compound & symmetry & case & theory & result \\
\hline
zinc-blende Si0.5Ge0.5 & - & - & DFT (PBEsol) & hole mass (harmonic mean over directions) 0.143 m_e \\
β-Si3N4 & P63/m & under uniaxial strain of +1.5% in the [0001] direction, other dimensions fixed & DFT (PBEsol) & hole mass (harmonic mean over directions) 0.994 m_e; uniaxial stress, positive in tension 7.666 GPa \\